tetragonal InAu₇Ca₂ (P4̄m2); r2SCAN; absorption cross section per unit volume of a small sphere in water from 400 to 700 nm 30 μm²/μm³; absorption cross section per unit volume of a small sphere in water from 700 to 1350 nm 4.7 μm²/μm³